First-principles data

- CuPt3Al8 (space group Pm-3m, #221): HSE06 (remark: doubtful; without LO-TO splitting) top optical phonon 329 cm⁻¹
- WPd2 (space group Immm, #71): HSE06 energy of formation -0.10 eV per atom
- FrRb3Te2 (space group P-4m2, #115): PBEsol volume 52.5 Å³ per atom
- TaTiGe (space group I4/mmm, #139): r2SCAN volume 16.2 Å³ per atom
- K2PbHfTe4 (space group P2/m): BLYP volume 38.4 Å³ per atom
- RePt5 (space group Cmmm, #65): r2SCAN density 21.25 g/cm³, mean distance to the nearest neighbour 2.728 Å, lattice constant a 3.899 Å, lattice constant b 11.86 Å, lattice constant c 3.925 Å, mean distance from the Re site to its 12 nearest neighbours 2.746 Å
- tetradymite-type Bi2Te2Se (space group R-3m): LDA lowest optical phonon at the zone centre (negative if imaginary) 42.52 cm⁻¹
- SrLa2Cu (space group P4mm), on the lattice of SrLa2Ag: PBEsol resistivity at 300 K 90.9 μΩ cm
- ordered PbGe3.5Si0.5 (space group Imm2, #44): HSE06 density of states within about 0.4 eV of the Fermi level 0.037 states/eV per atom
- TiCoS2 (space group P-31m, #162): PBEsol (remark: doubtful) density of states within about 0.4 eV of the Fermi level 0.889 states/eV per atom, spin polarisation near the Fermi level 10.54 %, shear modulus (Hill average) 40.66 GPa, Young's modulus (Hill average) 108.2 GPa, highest zone-centre vibration of the computed cell 400.3 cm⁻¹, largest spin moment on one atom 1.351 μB
- Co3PtSi8 (space group Pm-3m, #221): PET-OMAD-S (machine-learned potential) transverse speed of sound in a polycrystal 3.120 km/s, elastic Debye temperature 439.9 K
- K2NiF4-type rubidium tetrachlorocadmate: PBEsol lowest optical phonon at the zone centre (negative if imaginary) 30.15 cm⁻¹, mean electronic relative permittivity 2.873, long-wavelength refractive index (mean over directions) 1.695, birefringence (extraordinary less ordinary index) -0.034
- NaPSSe2 (space group Immm, #71): HSE06 density 2.798 g/cm³, mean distance to the nearest neighbour 2.340 Å, lattice constant a 7.368 Å, lattice constant b 8.534 Å, lattice constant c 9.209 Å, mean distance from the Na site to its 10 nearest neighbours 3.511 Å
- VRh (space group Cmmm, #65): TM density of states within about 0.2 eV of the Fermi level 0.758 states/eV per atom, mean Fermi velocity 2.720 10⁵ m/s
- SrMgSe2 (space group R-3m, #166): vdW-DF3-opt1 volume 24.8 Å³ per atom
- MgPdAgIn (space group F-43m, #216): MACE-MPA-0 (machine-learned potential) volume 18.0 Å³ per atom
- Ti2SiC (space group P4/mmm, #123), uniaxially strained by +1% along [100]: r2SCAN lowest optical phonon at the zone centre (negative if imaginary) -92.62 cm⁻¹
- Mg2C (space group Fm-3m), +0.75% biaxial strain in the (110) plane: r2SCAN+D4 (remark: without LO-TO splitting) top optical phonon 421 cm⁻¹
- TaRuIrCu (space group Pmmm, #47): BLYP density of states within about 0.2 eV of the Fermi level 0.916 states/eV per atom, mean Fermi velocity 2.821 10⁵ m/s
- ZnPd5Al4 (space group P4/mmm, #123): r2SCAN resistivity from phonons at 300 K (in the basal plane) 8.677 μΩ cm, resistivity from phonons at 300 K (along c) 9.346 μΩ cm, electron-phonon coupling constant λ 0.423, electrons' mean free path at 300 K 12.58 nm
- B3As2Sb (space group Imm2, #44), [010] axis strained by +3%, remaining dimensions unchanged: TM calculated band gap 0.48 eV
- CoAl4 (space group R-3m, #166): RPA@PBEsol (remark: doubtful: it includes the strain energy of another functional's geometry) energy of formation -0.08 eV per atom [measured: CoAl4 (γ): formation enthalpy -161 kJ/mol]
- orthorhombic palladium monosilicide, biaxial ε_∥ = -1.2%, (100) plane: r2SCAN-L (remark: doubtful) energy relative to the unstrained cell 3.346 meV/atom
- TaHfRu6 (space group P4/mmm, #123): PET-OMAD-S (machine-learned potential) lowest optical phonon at the zone centre (negative if imaginary) 90.96 cm⁻¹
- RbNa2CuO2 (space group I4/mmm): PBEsol shear modulus (Hill average) 8.38 GPa, Young's modulus (Hill average) 23.56 GPa, elastic constant C11 73.63 GPa, elastic constant C12 20.57 GPa, elastic constant C13 33.73 GPa
- ordered GeTe0.25S0.25Se1.5 (space group P3m1, #156): rVV10 energy of formation -0.07 eV per atom
- TiSe2 (space group P42/mnm): AM05 density of states within about 0.2 eV of the Fermi level 0.207 states/eV per atom
- NaAg5Po2F2 (space group I4/mmm): r2SCAN density of states within about 0.4 eV of the Fermi level 0.119 states/eV per atom
- TiZr2Zn3 (space group P4/mmm): SOGGA volume 16.7 Å³ per atom
- Sr4Zn (space group Pm-3m): HSE06 volume 51.4 Å³ per atom
- rock salt nickel monoxide: r2SCAN+rVV10 (remark: not the ground state) density 6.814 g/cm³, mean distance to the nearest neighbour 2.088 Å, lattice constant a 4.176 Å, mean distance from the Ni site to its 3 nearest neighbours 2.088 Å [measured: density 6.67 g/cm³ (cubic, 298 K), a = 4.177 Å (298 K)]
- Li5Ag (space group P-62m, #189): PBEsol volume 17.2 Å³ per atom